Relaxed structures from a DFT study of these cases:
- an N vacancy with added H near the interface of HfO2 on GaN(0001)
- an N vacancy near the interface of HfO2 on GaN(0001)

They can include metastable forms and reference structures, such as a clean host or a free molecule. Learned potentials proposed many of the starting structures, and made any amorphous part.

A periodic cell (Ga75H5Hf36N74O73, charge +3, net moment 1 μB), relaxed in HSE06:
263
Lattice="11.4785 0 0 -0.4415 11.47 0 0.3635 -0.1144 23.3649" pbc="T T T"
N 6.715 0.455 0.078
N 0.574 1.672 0.145
N 8.919 2.642 0.056
N 5.758 3.461 0.06
N 2.551 4.048 0.14
N 10.933 4.755 0.142
N 10.258 7.891 0.079
N 0.982 10.295 0.122
N 4.841 6.452 0.161
N 7.004 8.667 0.217
N 4.149 9.381 0.22
N 3.643 1.036 0.33
N 7.988 5.676 0.275
N 1.83 7.075 0.262
N 9.328 10.971 0.307
Ga 0.53 8.475 0.745
Ga 8.832 9.111 0.711
Ga 8.478 0.883 0.797
Ga 5.379 1.685 0.837
Ga 10.698 2.953 0.816
Ga 7.532 3.83 0.788
Ga 4.356 4.626 0.758
Ga 1.212 5.295 0.85
Ga 9.808 6.142 0.837
Ga 2.785 10.648 0.774
Ga 2.231 2.255 0.916
Ga 5.837 10.118 0.859
Ga 6.627 6.892 0.975
Ga 3.542 7.671 0.987
Ga -0.343 11.463 0.963
N 4.42 4.607 2.744
N 0.488 8.428 2.738
N 8.868 9.166 2.716
N 8.448 0.792 2.753
N 5.356 1.576 2.778
N 2.248 2.291 2.843
N 10.651 3.03 2.791
N 7.549 3.84 2.758
N 1.324 5.344 2.802
N 9.752 6.128 2.792
N 5.806 10.005 2.804
N 2.713 10.706 2.763
N 0.049 -0.01 2.865
N 6.642 6.883 2.87
N 3.557 7.657 2.89
Ga 6.688 0.311 3.423
Ga 3.593 1.018 3.415
Ga 8.877 2.562 3.418
Ga 5.772 3.359 3.406
Ga 2.671 4.088 3.426
Ga 11.05 4.823 3.433
Ga 7.996 5.608 3.443
Ga 1.763 7.133 3.429
Ga 10.196 7.923 3.392
Ga 7.118 8.697 3.415
Ga 4.039 9.463 3.429
Ga 0.956 10.183 3.424
Ga 9.295 10.942 3.404
Ga 0.481 1.782 3.474
Ga 4.872 6.357 3.461
N 6.673 0.263 5.37
N 3.575 1.017 5.375
N 0.473 1.781 5.422
N 8.867 2.543 5.386
N 5.771 3.324 5.367
N 2.674 4.078 5.389
N 11.06 4.829 5.401
N 7.982 5.599 5.397
N 4.886 6.357 5.407
N 1.78 7.123 5.408
N 10.183 7.899 5.365
N 7.108 8.662 5.376
N 4.02 9.428 5.384
N 0.921 10.182 5.385
N 9.3 10.942 5.364
Ga 11.502 -0.014 6.002
Ga 8.436 0.75 6.01
Ga 5.347 1.528 5.989
Ga 2.247 2.289 6.012
Ga 10.623 3.051 6.043
Ga 7.538 3.812 6.013
Ga 4.438 4.574 6.016
Ga 1.344 5.33 6.021
Ga 9.746 6.119 6.012
Ga 6.656 6.882 6.014
Ga 3.565 7.643 5.988
Ga 0.452 8.409 6.006
Ga 8.866 9.169 6.024
Ga 5.791 9.944 5.991
Ga 2.689 10.7 5.989
N 5.353 1.499 7.941
N 5.779 9.918 7.942
N 2.676 10.683 7.94
N 11.497 -0.011 7.966
N 8.438 0.717 7.969
N 2.245 2.287 7.981
N 10.626 3.047 8.027
N 7.533 3.789 7.978
N 4.426 4.558 7.973
N 1.341 5.326 8.031
N 9.737 6.104 7.98
N 6.641 6.865 7.986
N 3.559 7.619 7.978
N 0.44 8.393 7.995
N 8.867 9.158 7.993
Ga 3.586 0.997 8.539
Ga 1.782 7.131 8.467
Ga 4.018 9.426 8.541
Ga 6.671 0.215 8.586
Ga 0.487 1.753 8.605
Ga 8.846 2.49 8.59
Ga 5.75 3.281 8.578
Ga 2.687 4.052 8.637
Ga 11.033 4.843 8.638
Ga 7.972 5.582 8.583
Ga 4.879 6.322 8.59
Ga 10.147 7.869 8.65
Ga 7.095 8.663 8.612
Ga 0.906 10.198 8.556
Ga 9.315 10.931 8.654
N 6.678 0.175 10.542
N 3.608 0.974 10.471
N 5.726 3.266 10.523
N 7.941 5.555 10.537
O 1.783 7.16 10.527
N 3.993 9.4 10.493
N 0.904 10.193 10.504
N 0.51 1.755 10.589
N 8.837 2.446 10.569
N 4.831 6.291 10.584
N 10.154 7.83 10.633
N 7.086 8.657 10.563
N 9.339 10.919 10.639
N 2.68 4.051 10.657
N 11.013 4.851 10.662
Ga 7.497 3.749 11.043
Ga 5.373 1.467 11.131
Ga 10.605 3.003 11.078
Ga 6.642 6.871 11.084
Ga 3.616 7.646 11.05
Ga 0.372 8.495 11.126
Ga 2.68 10.693 11.078
Ga 8.399 0.642 11.239
Ga 2.317 2.199 11.156
Ga 1.318 5.271 11.222
Ga 5.745 9.909 11.242
Ga 11.537 -0.023 11.267
Ga 4.467 4.495 11.34
Ga 8.829 9.141 11.345
Ga 9.617 6.087 11.367
O 5.421 1.258 12.933
O 10.532 2.777 12.938
O 7.475 3.61 12.902
O 6.487 6.852 12.924
H 8.851 9.169 12.9
O 2.688 10.63 12.923
O 2.481 1.849 13.004
O 3.389 7.914 12.998
O 0.649 8.589 12.967
H 3.216 8.899 12.991
O 0.381 0.031 13.139
O 5.534 9.761 13.071
O 8.301 0.577 13.211
O 4.672 4.323 13.193
O 9.134 6.092 13.177
Hf 1.463 7.011 13.928
Hf 0.665 1.995 13.991
Hf 8.787 2.439 13.951
Hf 3.983 0.792 14.065
Hf 6.699 5.147 14.064
Hf 5.405 8.09 14.206
Hf 1.129 10.207 14.333
O -0.004 5.901 14.595
O 1.58 3.643 14.655
O 5.04 6.178 14.757
Hf 7.095 11.097 14.936
O 7.039 8.98 14.953
O 8.724 4.112 15.099
Hf 9.498 6.056 15.108
Hf 3.946 4.434 15.155
O 2.563 5.969 15.262
O 2.835 10.712 15.348
O 10.353 1.88 15.353
O 1.495 8.275 15.401
O 5.612 0.321 15.54
O 1.341 0.908 15.527
O 3.958 2.289 15.584
O 7.793 1.662 15.681
O 5.936 4.012 15.703
O 7.528 6.322 15.678
O 11.272 9.999 15.792
O 4.282 8.476 15.992
O 8.707 10.677 16.03
Hf 0.841 4.735 16.196
O 9.76 7.744 16.378
Hf 11.043 0.218 16.687
Hf 7.918 8.726 16.734
Hf 5.972 2.118 16.791
O 10.239 4.951 16.817
Hf 4.205 10.387 16.837
Hf 2.995 7.159 16.934
Hf 9.34 2.997 16.976
O 2.659 4.15 16.992
O 6.334 10.158 17.047
O 4.56 5.651 17.125
Hf 2.458 2.02 17.174
O 0.342 3.096 17.243
Hf 0.071 8.525 17.233
O 0.874 6.468 17.305
Hf 6.626 5.443 17.431
O 7.481 3.457 17.586
O 3.607 0.429 17.841
O 2.103 8.862 17.842
O 6.757 7.484 17.949
O 1.04 0.848 18.041
O 9.915 1.367 18.039
O 4.412 2.729 18.199
O 10.673 10.141 18.181
O 6.182 0.841 18.36
O 8.468 5.921 18.645
O 8.225 9.446 18.682
Hf 3.734 4.633 18.818
Hf 10.392 5.713 18.763
O 4.506 9.75 18.793
O 3.115 6.653 18.927
O 10.881 7.637 19.093
Hf 6.441 10.489 19.135
Hf 11.569 2.229 19.212
O 5.781 4.869 19.234
O 2.051 3.166 19.313
O 10.15 3.751 19.307
Hf 4.388 0.992 19.717
Hf 2.927 8.829 19.716
Hf 7.783 7.537 19.805
Hf 9.724 10.412 19.922
O 8.411 0.085 20.386
O 11.366 0.564 20.437
O 2.517 10.639 20.442
O 6.467 8.916 20.515
O 5.596 2.405 20.737
O 5.806 -0.041 20.75
O 10.054 5.875 20.916
O 9.154 8.592 20.877
O 3.897 4.641 20.973
O 1.53 7.888 20.954
O 2.857 1.522 21.139
O 1.359 5.24 21.061
O 4.099 7.82 21.052
O 11.587 2.924 21.216
O 7.966 3.394 21.181
Hf 6.125 4.324 21.164
O 6.851 6.395 21.23
O 11.255 9.784 21.164
Hf 10.983 7.755 21.276
Hf 7.183 1.264 21.471
Hf 2.076 3.399 21.503
Hf 9.962 3.951 21.617
Hf 1.049 11.344 21.583
Hf 2.758 6.429 21.662
Hf 5.759 8.046 22.158
H 3.96 1.02 22.682
H 8.217 5.795 22.654
H 9.775 10.905 22.662

A periodic cell (Ga75H5Hf36N74O73, charge +2), relaxed in HSE06:
263
Lattice="11.4785 0 0 -0.4415 11.47 0 0.3635 -0.1144 23.3649" pbc="T T T"
N 6.715 0.454 0.083
N 8.919 2.639 0.058
N 5.76 3.453 0.063
N 2.553 4.043 0.136
N 10.938 4.753 0.145
N 10.254 7.892 0.081
N 0.981 10.292 0.124
N 0.575 1.666 0.152
N 4.845 6.446 0.16
N 7.002 8.666 0.215
N 4.148 9.379 0.22
N 3.645 1.033 0.331
N 7.988 5.675 0.276
N 1.829 7.071 0.256
N 9.328 10.97 0.31
Ga 0.53 8.472 0.742
Ga 8.829 9.11 0.714
Ga 8.478 0.882 0.8
Ga 5.379 1.681 0.844
Ga 10.699 2.952 0.815
Ga 7.533 3.828 0.788
Ga 4.359 4.621 0.755
Ga 1.216 5.291 0.85
Ga 9.81 6.138 0.836
Ga 2.785 10.645 0.774
Ga 2.233 2.253 0.916
Ga 5.836 10.115 0.858
Ga 6.628 6.891 0.974
Ga 3.543 7.665 0.981
Ga -0.343 11.458 0.968
N 4.425 4.607 2.742
N 0.493 8.428 2.735
N 8.871 9.167 2.717
N 8.453 0.793 2.756
N 5.36 1.576 2.784
N 2.254 2.291 2.842
N 10.656 3.031 2.79
N 7.554 3.841 2.76
N 1.331 5.344 2.799
N 9.757 6.128 2.79
N 5.811 10.006 2.803
N 2.719 10.706 2.762
N 0.054 -0.011 2.869
N 6.648 6.883 2.869
N 3.564 7.657 2.885
Ga 6.693 0.311 3.427
Ga 3.596 1.018 3.421
Ga 8.884 2.564 3.422
Ga 5.777 3.361 3.41
Ga 2.677 4.088 3.429
Ga 11.057 4.824 3.434
Ga 8.003 5.61 3.446
Ga 1.77 7.133 3.431
Ga 10.201 7.922 3.393
Ga 7.122 8.696 3.418
Ga 4.044 9.463 3.429
Ga 0.962 10.182 3.426
Ga 9.3 10.942 3.408
Ga 0.487 1.783 3.477
Ga 4.877 6.357 3.463
N 6.682 0.267 5.372
N 3.583 1.019 5.378
N 0.483 1.785 5.42
N 8.878 2.548 5.387
N 5.778 3.329 5.369
N 2.683 4.082 5.386
N 11.072 4.833 5.396
N 7.993 5.604 5.399
N 4.895 6.359 5.406
N 1.792 7.128 5.4
N 10.192 7.901 5.362
N 7.116 8.664 5.376
N 4.031 9.433 5.381
N 0.934 10.186 5.382
N 9.309 10.944 5.365
Ga 11.514 -0.011 6.002
Ga 8.447 0.754 6.014
Ga 5.355 1.533 5.993
Ga 2.256 2.296 6.021
Ga 7.546 3.816 6.017
Ga 4.443 4.579 6.027
Ga 1.355 5.336 6.032
Ga 9.761 6.119 6.021
Ga 6.664 6.884 6.021
Ga 3.575 7.647 5.994
Ga 0.463 8.41 6.008
Ga 8.876 9.169 6.027
Ga 5.8 9.946 5.996
Ga 2.7 10.701 5.998
Ga 10.636 3.059 6.05
N 5.364 1.506 7.942
N 5.796 9.925 7.944
N 2.694 10.686 7.947
N 11.513 -0.008 7.96
N 8.452 0.724 7.97
N 2.257 2.295 7.982
N 10.644 3.056 8.023
N 7.543 3.796 7.979
N 4.431 4.564 7.979
N 1.358 5.34 8.015
N 9.757 6.103 7.983
N 6.654 6.871 7.991
N 3.58 7.632 7.97
N 0.452 8.402 7.978
N 8.878 9.159 7.991
Ga 3.596 1.006 8.546
Ga 1.799 7.143 8.489
Ga 6.682 0.223 8.586
Ga 0.5 1.757 8.607
Ga 8.867 2.502 8.587
Ga 5.757 3.29 8.584
Ga 7.991 5.589 8.587
Ga 4.887 6.329 8.597
Ga 10.167 7.872 8.648
Ga 7.109 8.668 8.624
Ga 4.04 9.43 8.56
Ga 0.919 10.198 8.559
Ga 9.334 10.932 8.648
Ga 2.681 4.069 8.674
Ga 11.07 4.853 8.676
O 1.829 7.279 10.445
N 6.693 0.188 10.538
N 3.625 0.977 10.477
N 5.738 3.275 10.528
N 7.959 5.566 10.54
N 4.039 9.416 10.519
N 0.92 10.2 10.506
N 0.522 1.747 10.587
N 8.855 2.456 10.562
N 4.841 6.3 10.589
N 10.18 7.837 10.625
N 7.103 8.665 10.579
N 9.361 10.916 10.626
N 2.671 4.05 10.658
N 11.052 4.845 10.66
Ga 7.513 3.759 11.034
Ga 5.386 1.477 11.139
Ga 2.328 2.212 11.144
Ga 10.631 3.019 11.07
Ga 6.654 6.874 11.088
Ga 3.611 7.654 11.055
Ga 0.42 8.475 11.108
Ga 2.696 10.694 11.073
Ga 8.425 0.65 11.198
Ga 11.556 -0.026 11.268
Ga 4.444 4.497 11.328
Ga 9.668 6.076 11.347
Ga 8.861 9.138 11.343
Ga 5.779 9.932 11.272
Ga 1.346 5.276 11.503
O 5.426 1.247 12.945
O 10.55 2.751 12.931
O 7.484 3.612 12.897
O 6.469 6.853 12.931
H 8.87 9.186 12.9
O 2.703 10.613 12.923
O 2.484 1.844 13.002
O 3.427 7.972 13.011
O 0.672 8.565 12.964
H 3.215 8.951 12.993
O 0.398 0.01 13.146
O 8.315 0.561 13.15
O 5.662 9.86 13.142
O 4.679 4.306 13.195
O 9.172 6.121 13.155
Hf 8.789 2.416 13.925
Hf 1.435 6.932 13.88
Hf 0.674 1.973 13.987
Hf 6.62 5.116 14.035
Hf 3.969 0.774 14.061
Hf 5.367 8.072 14.213
Hf 1.132 10.143 14.336
O 11.451 5.886 14.639
O 1.588 3.613 14.701
O 4.979 6.179 14.743
Hf 7.014 11.055 14.777
O 6.996 8.933 14.988
O 8.799 4.068 15.084
Hf 9.461 6.05 15.084
Hf 3.897 4.415 15.16
O 10.34 1.842 15.345
O 2.524 5.956 15.278
O 1.466 8.255 15.416
O 2.817 10.698 15.351
O 5.59 0.282 15.524
O 1.333 0.916 15.549
O 7.735 1.637 15.589
O 3.947 2.268 15.585
O 7.487 6.218 15.634
O 5.895 3.996 15.69
O 11.242 10.002 15.774
O 4.26 8.47 16
O 8.647 10.682 15.955
Hf 0.81 4.738 16.212
O 9.724 7.745 16.362
Hf 11.023 0.22 16.671
Hf 7.942 8.832 16.734
Hf 5.983 2.102 16.753
O 10.202 4.971 16.844
Hf 4.187 10.374 16.847
Hf 9.359 3.003 16.937
Hf 2.959 7.164 16.925
O 2.633 4.138 17.008
O 4.543 5.644 17.117
O 6.288 10.14 17.089
Hf 2.441 2.004 17.167
Hf 0.048 8.514 17.202
O 0.275 3.106 17.253
O 0.849 6.458 17.334
Hf 6.622 5.444 17.415
O 7.485 3.446 17.539
O 3.586 0.426 17.843
O 2.075 8.863 17.848
O 6.794 7.48 17.913
O 1.012 0.847 18.036
O 9.894 1.365 18.031
O 4.401 2.726 18.197
O 10.63 10.131 18.157
O 6.167 0.854 18.355
O 8.442 5.889 18.685
O 8.199 9.481 18.702
Hf 3.728 4.63 18.806
Hf 10.372 5.711 18.779
O 4.473 9.764 18.816
O 3.105 6.655 18.925
O 10.836 7.642 19.089
Hf 6.412 10.503 19.146
Hf 11.551 2.225 19.217
O 5.773 4.864 19.224
O 2.034 3.142 19.311
O 10.151 3.757 19.366
Hf 4.384 1.02 19.702
Hf 2.902 8.826 19.717
Hf 7.768 7.547 19.779
Hf 9.708 10.421 19.92
O 8.399 0.101 20.401
O 11.353 0.562 20.433
O 2.482 10.627 20.45
O 6.441 8.915 20.507
O 5.592 2.422 20.73
O 5.788 -0.019 20.756
O 10.047 5.882 20.942
O 1.501 7.876 20.95
O 9.129 8.602 20.876
O 3.889 4.645 20.965
O 1.348 5.223 21.044
O 2.86 1.516 21.145
O 4.077 7.822 21.062
O 11.591 2.902 21.235
O 7.959 3.403 21.187
Hf 6.12 4.339 21.15
O 6.839 6.404 21.217
O 11.233 9.791 21.172
Hf 10.955 7.764 21.276
Hf 7.173 1.28 21.48
Hf 2.072 3.39 21.498
Hf 9.964 3.95 21.608
Hf 2.738 6.422 21.649
Hf 1.037 11.345 21.588
Hf 5.752 8.041 22.151
H 3.964 1.016 22.683
H 8.223 5.791 22.653
H 9.775 10.901 22.665

A periodic cell (Ga75H5Hf36N74O73, charge +1, net moment 1 μB), relaxed in HSE06:
263
Lattice="11.4785 0 0 -0.4415 11.47 0 0.3635 -0.1144 23.3649" pbc="T T T"
N 6.721 0.429 0.084
N 0.576 1.619 0.143
N 8.917 2.6 0.053
N 5.768 3.407 0.059
N 2.556 4.007 0.129
N 10.951 4.729 0.142
N 4.868 6.409 0.145
N 10.261 7.872 0.094
N 0.989 10.266 0.124
N 1.839 7.043 0.22
N 7.009 8.639 0.215
N 4.16 9.353 0.215
N 3.648 1.002 0.321
N 8 5.645 0.271
N 9.329 10.937 0.324
Ga 4.363 4.583 0.731
Ga 0.545 8.448 0.731
Ga 8.832 9.081 0.723
Ga 8.48 0.85 0.801
Ga 5.381 1.644 0.845
Ga 10.7 2.92 0.792
Ga 7.54 3.796 0.775
Ga 1.231 5.268 0.829
Ga 9.821 6.114 0.83
Ga 5.844 10.091 0.847
Ga 2.789 10.615 0.76
Ga 2.236 2.223 0.901
Ga 3.553 7.631 0.948
Ga 6.637 6.862 0.962
Ga -0.337 11.414 0.971
N 4.426 4.574 2.721
N 0.497 8.399 2.725
N 8.874 9.138 2.723
N 2.718 10.681 2.749
N 8.456 0.764 2.759
N 5.359 1.545 2.783
N 2.252 2.261 2.831
N 10.659 3.001 2.776
N 7.557 3.814 2.75
N 1.334 5.317 2.783
N 9.761 6.101 2.784
N 5.819 9.98 2.793
N 6.656 6.857 2.856
N 3.568 7.629 2.857
N -0.387 11.428 2.87
Ga 6.694 0.282 3.424
Ga 3.594 0.987 3.415
Ga 8.885 2.538 3.413
Ga 5.778 3.333 3.395
Ga 2.679 4.06 3.41
Ga 11.061 4.796 3.42
Ga 8.006 5.582 3.437
Ga 4.882 6.326 3.43
Ga 1.775 7.106 3.411
Ga 10.206 7.893 3.388
Ga 7.123 8.669 3.414
Ga 4.047 9.439 3.402
Ga 0.967 10.152 3.419
Ga 9.302 10.914 3.411
Ga 0.486 1.754 3.469
N 4.03 9.42 5.346
N 6.679 0.243 5.366
N 3.576 0.988 5.372
N 0.477 1.754 5.414
N 8.872 2.523 5.378
N 5.774 3.304 5.351
N 2.679 4.057 5.369
N 11.067 4.808 5.385
N 7.991 5.579 5.389
N 4.902 6.329 5.365
N 1.793 7.104 5.378
N 10.19 7.874 5.356
N 7.113 8.642 5.373
N 0.931 10.154 5.374
N 9.309 10.917 5.367
Ga 3.592 7.629 5.938
Ga 8.444 0.728 6.007
Ga 5.349 1.511 5.981
Ga 2.252 2.271 6.008
Ga 10.631 3.032 6.038
Ga 7.538 3.792 6.007
Ga 4.442 4.559 6.004
Ga 1.352 5.315 6.012
Ga 9.755 6.096 6.018
Ga 6.658 6.859 6.008
Ga 0.462 8.38 6.003
Ga 8.875 9.141 6.027
Ga 5.79 9.923 5.99
Ga 2.694 10.666 5.998
Ga 11.076 11.424 6.006
N 5.351 1.491 7.925
N 3.617 7.626 7.87
N 5.777 9.91 7.936
N 2.673 10.644 7.949
N 8.444 0.7 7.96
N 2.248 2.275 7.965
N 10.631 3.029 8.008
N 7.523 3.776 7.966
N 4.427 4.554 7.951
N 1.346 5.328 8.002
N 9.737 6.086 7.982
N 6.642 6.854 7.974
N 0.449 8.358 7.973
N 8.878 9.133 7.991
N 11.075 11.418 7.965
Ga 1.853 7.133 8.435
Ga 3.583 0.97 8.524
Ga 6.665 0.208 8.574
Ga 0.491 1.725 8.588
Ga 8.844 2.483 8.572
Ga 5.734 3.275 8.581
Ga 2.681 4.06 8.636
Ga 7.965 5.57 8.58
Ga 4.866 6.325 8.586
Ga 7.096 8.653 8.603
Ga 4.025 9.391 8.573
Ga 0.906 10.136 8.601
Ga 9.326 10.909 8.647
Ga 11.048 4.831 8.653
Ga 10.168 7.848 8.672
H 2.226 7.395 10.011
N 3.601 0.935 10.438
N 6.66 0.182 10.518
N 8.799 2.434 10.539
N 5.695 3.263 10.527
N 7.887 5.551 10.53
N 7.061 8.665 10.548
N 4.001 9.381 10.542
N 0.505 1.708 10.556
N 2.676 4.048 10.606
N 10.933 4.784 10.634
N 4.796 6.299 10.563
N 0.89 10.078 10.555
N 9.341 10.903 10.622
N 10.107 7.814 10.656
Ga 10.575 2.944 11.045
Ga 7.465 3.74 11.044
Ga 5.343 1.459 11.138
Ga 2.329 2.197 11.082
Ga 6.591 6.883 11.069
Ga 2.665 10.661 11.101
Ga 8.393 0.637 11.178
Ga 3.567 7.628 11.173
Ga 5.741 9.931 11.25
Ga 4.433 4.514 11.348
Ga 9.578 6.052 11.345
Ga 8.794 9.136 11.332
Ga 11.107 11.407 11.29
Ga 0.288 8.428 11.351
Ga 1.186 4.947 11.5
O 1.297 6.813 11.793
O 5.4 1.292 12.941
O 2.533 2.05 12.917
O 10.547 2.749 12.905
O 7.481 3.644 12.911
O 6.4 6.956 12.905
H 8.784 9.209 12.892
O 2.606 10.859 12.909
O 0.374 0.087 13.146
O 8.314 0.61 13.109
O 3.445 7.761 13.056
O 5.699 9.946 13.116
O 4.704 4.457 13.216
O 9.002 6.104 13.15
O 0.503 8.762 13.179
Hf 1.564 7.123 13.848
Hf 0.76 2.018 13.909
Hf 8.805 2.467 13.913
Hf 6.774 5.28 14.024
Hf 3.937 0.846 14.093
Hf 5.181 8.125 14.173
Hf 1.223 10.278 14.391
O 0.041 5.952 14.559
Hf 6.96 11.039 14.642
O 1.591 3.547 14.88
O 5.149 6.259 14.857
O 8.889 4.145 15.037
O 6.88 8.973 14.973
Hf 9.564 6.202 15.062
O 1.861 0.92 15.222
Hf 4.024 4.524 15.2
O 2.562 6.001 15.29
O 3.069 10.58 15.263
O 10.456 1.869 15.365
O 5.678 0.33 15.533
O 1.492 8.323 15.486
O 7.812 1.711 15.575
O 4.138 2.392 15.587
O 6.04 4.099 15.69
O 7.612 6.365 15.696
O -0.125 10.201 15.86
O 8.578 10.67 15.906
O 4.282 8.447 16.11
Hf 0.814 4.846 16.18
O 9.769 7.92 16.275
Hf 10.694 0.192 16.668
Hf 6.084 2.148 16.72
Hf 7.829 8.729 16.693
O 10.129 5.203 16.794
Hf 9.408 3.144 16.882
Hf 4.271 10.403 16.864
Hf 2.543 2.009 17.012
O 2.61 4.156 17.045
Hf 2.938 7.196 16.976
O 4.543 5.622 17.13
Hf 0.055 8.618 17.204
O 6.305 10.092 17.157
O 11.519 3.464 17.414
Hf 6.656 5.458 17.412
O 0.839 6.525 17.369
O 7.54 3.5 17.56
O 0.89 1.092 17.666
O 3.555 0.43 17.806
O 2.059 8.89 17.916
O 9.816 1.478 18.033
O 6.764 7.469 17.966
O 4.418 2.723 18.197
O 10.609 10.21 18.184
O 6.162 0.841 18.308
O 8.503 5.922 18.68
O 8.231 9.457 18.688
Hf 3.726 4.615 18.799
Hf 10.466 5.722 18.769
O 4.472 9.839 18.87
O 3.107 6.65 18.97
O 10.785 7.688 19.095
Hf 11.553 2.295 19.157
O 5.79 4.871 19.217
Hf 6.446 10.502 19.175
O 2.02 3.153 19.328
O 10.147 3.821 19.497
Hf 4.414 1.039 19.663
Hf 2.914 8.88 19.747
Hf 7.848 7.545 19.779
Hf 9.706 10.442 19.946
O 11.464 0.56 20.289
O 8.429 0.133 20.411
O 6.471 8.913 20.508
O 2.475 10.664 20.471
O 5.62 2.444 20.701
O 5.823 0.021 20.756
O 1.483 7.909 20.937
O 9.124 8.652 20.931
O 3.879 4.659 20.961
O 1.304 5.227 21.016
O 10.032 5.945 20.972
O 2.9 1.543 21.146
Hf 6.126 4.363 21.131
O 4.077 7.843 21.08
O 11.595 2.86 21.248
O 7.963 3.437 21.212
O 6.867 6.41 21.206
O 11.208 9.846 21.237
Hf 10.943 7.799 21.29
Hf 7.19 1.321 21.499
Hf 2.058 3.386 21.474
Hf 1.475 -0.069 21.594
Hf 9.983 3.985 21.594
Hf 2.714 6.427 21.581
Hf 5.777 8.019 22.128
H 8.238 5.764 22.648
H 3.975 0.995 22.672
H 9.786 10.839 22.679
